First-principles data

Calculations on B8 BaO (compare: structure) with PBEsol against the same structure relaxed again yield a relative energy ΔE<sub>PBEsol</sub> referenced to the lower-energy structure reported for the trial of 3 meV atom⁻¹.